| Crystal | System | Method | Remark | Result |
|---|---|---|---|---|
| bare Al(111) | C atom (in C6H18HfN3; bonded to 3 H and N; one of 6 alike) of the adsorbed product of the step Hf(NMe2)4 → Hf(NMe2)3* + NMe2*, coverage 0.91 per nm² | r2SCAN ΔSCF on r2SCAN+rVV10 geometries | not checked against measurements; the product may have lower forms | initial-state part of the C 1s shift (relative to C bonded to 3 H and N in gaseous Hf(NMe2)4, after adding the adsorbate-free surface's work function) 0.80 eV |
| (111)-oriented TiN with O on every N site of the next growth layer and H attached to one of every three such O atoms | C atom (bonded to 3 H and N; one of 2 alike) of intact adsorbed HNMe2, coverage = 1.08/nm2 | r2SCAN ΔSCF on r2SCAN+rVV10 geometries | not checked against measurements; an idealized termination; at best metastable, as a reacted form is lower | initial-state part of the C 1s shift (relative to C bonded to 3 H and N in gaseous HNMe2, after adding the adsorbate-free surface's work function) 1.19 eV |
| bare Ru(0001) surface | C atom (bonded to 3 H and C) of intact adsorbed butanal, coverage = 0.99/nm2 | r2SCAN ΔSCF on r2SCAN+rVV10 geometries | not checked against measurements | initial-state part of the C 1s shift (relative to C bonded to 3 H and C in gaseous butanal, after adding the adsorbate-free surface's work function) 0.91 eV |
| bare Mo(110) | C atom (bonded to 3 H and N; one of 8 alike) of intact adsorbed Hf(NMe2)4, coverage 0.89 per nm² | r2SCAN ΔSCF on r2SCAN+rVV10 geometries | not checked against measurements | initial-state part of the C 1s shift (relative to C bonded to 3 H and N in gaseous Hf(NMe2)4, after adding the adsorbate-free surface's work function) 1.76 eV |
| p(2×2)-O/Ir(111) (0.25 ML, fcc hollow) | C atom (in C9H15Pt; bonded to 3 H and Pt; 5.4 Å above the adsorbate-free surface's top heavy atom) of the adsorbed product of the step Pt(MeCp)Me3 → C9H15Pt* + H* (Pt(MeCp)Me3 dissociates at a C-H bond of the ring's methyl), coverage = 0.98/nm2 | r2SCAN ΔSCF on r2SCAN+rVV10 geometries | not checked against measurements; the product may have lower forms | initial-state part of the C 1s shift (relative to C bonded to 3 H and Pt in gaseous Pt(MeCp)Me3, after adding the adsorbate-free surface's work function) 2.33 eV |
| hydroxylated hexagonal La2O3(0001) surface at a coverage of 10.0 OH nm⁻² | C atom (in C9H17N2Zr; bonded to H, 2 C and Zr; one of 5 alike) of the adsorbed product of the step O-H* + ZrCp(NMe2)3 → O-Zr(C5H5)(NMe2)2* + HNMe2, coverage = 0.83/nm2 | r2SCAN ΔSCF on r2SCAN+rVV10 geometries | not checked against measurements; one of several forms of this termination; the surface is metastable, as it has a lower form; the product may have lower forms | initial-state part of the C 1s shift (relative to C bonded to H, 2 C and Zr in gaseous ZrCp(NMe2)3) -0.62 eV |
| amorphous Al2O3 with 7.2 OH per nm² | C atom (bonded to 3 F and C; one of 2 alike) of intact adsorbed hexafluoroacetylacetone (enol), coverage 0.90 per nm² | r2SCAN ΔSCF on r2SCAN+rVV10 geometries | not checked against measurements; one small patch, and a learned potential made the glass; the surface is metastable, as it has a lower form | initial-state part of the C 1s shift (relative to C bonded to 3 F and C in gaseous Hhfac, 1.34, 1.34, 1.34 and 1.52 Å from its heavy neighbours) -0.34 eV |
| bare, unpassivated (-111) surface of the monoclinic polymorph of HfO2 | C atom (in C5HF6O2; bonded to 3 F and C; C-F 1.32 to 1.38 Å, C-C 1.53 Å) of reacted hexafluoroacetylacetone (enol) (split into C5HF6O2 (on Hf) and H (on O)), coverage = 0.76/nm2 | r2SCAN ΔSCF on r2SCAN+rVV10 geometries | not checked against measurements; other products may be lower | initial-state part of the C 1s shift (relative to C bonded to 3 F and C in gaseous Hhfac, 1.34, 1.34, 1.34 and 1.52 Å from its heavy neighbours) 0.38 eV |